Calculated properties

NpAu2Ge2 (I4/mmm, No. 139); DFT (r2SCAN); calculated density 12.73 g/cc; E_coh per atom 4.19 eV/atom; total DOS at the Fermi energy 0.27 per eV per atom
Rb2SF6 (C2/m, No. 12); DFT (r2SCAN); decomposition energy ΔEd (compound minus competing phases) 18 meV/atom